Calculated properties

[HSE06-D3(BJ)//r2SCAN+rVV10] α-quartz SiO2(0001) with a geminal silanol density of 9.7 nm⁻², etch step (*O)SiF3 + PF5(g) → *OPF4 + SiF4(g) (PF5 breaking the last Si-O back bond; once the site has reacted with 1 HF), 1.44 nm² surface cell (remark: r2SCAN+rVV10 missed its lab check on barriers; other bonds change too; the saddle covers only part of the step): reverse activation barrier with respect to the adsorbed final state = 1.14 eV
[r2SCAN+rVV10//rev-vdW-DF2] Ti(NH)F4 on the N/Ti-terminated (100) surface of TiN (remark: the same calculation in rev-vdW-DF2 missed its lab check): formation energy referenced to solid Ti and gas-phase HF, NH3 and H2 = -10.01 eV